Computed values

RPBE//rev-vdW-DF2 predicts that the dissociation of adsorbed RuCl4 into adsorbed RuCl3 and Cl on Cl-precovered Ru(0001) (5.9 Cl atoms per nm²) (in-plane cell area 1.02 nm²) (remark: an adsorbed state may be short-lived; the barrier may be too high, as the path starts above the reactants' lowest state; only an estimate, as no saddle converged) has an Ea from the adsorbed reactant of 0.73 eV.
rev-vdW-DF2 predicts that the reaction SiF2N(CH3)2* → N(CH3)2* + SiF2* on Co/Si-terminated CoSi2(110) (remark: this method missed its lab check; the saddle has no imaginary mode on a rigid slab) has an Ea from the adsorbed reactant of 0.69 eV.